First-principles data

VRhPt (space group Amm2, #38) / r²SCAN / formation enthalpy: -0.51 eV atom⁻¹